Computed values

At the r²SCAN level, Ca2ZnO3 [Cmc21] shows a maximum TSM electromechanical coupling k² of 15.1 %, a maximum effective transverse piezoelectric coefficient e31,f of 1.21 C m⁻² and a maximum piezoelectric energy-harvesting figure of merit (FOM) of 10.3 GPa.
At the r²SCAN level, tin niobate (SnNb2O6) [R3m] shows a maximum Pockels coefficient r_max of 33.9 pm/V, a maximum n³r of 434 pm/V and a highest n³r normalized by the relative permittivity in the field direction of 12.0 pm/V.
According to r²SCAN, YAu [Cmcm] has a mean Y on-site force constant of 88 N/m and a mean Au on-site force constant of 79 N/m.
According to HSE06 + spin-orbit coupling, electrons in calcium dioxide (CaO2) [C2/c] has a Seebeck coefficient α for a doping density of 1e+18/cm³ at 300 K of -636 μV K⁻¹, a Seebeck coefficient α for a doping density of 1e+19/cm³ at 300 K of -439 μV K⁻¹, a Seebeck coefficient α for a doping density of 1e+20/cm³ at 300 K of -248 μV K⁻¹ and a Seebeck coefficient α for a doping density of 1e+21/cm³ at 300 K of -94 μV K⁻¹.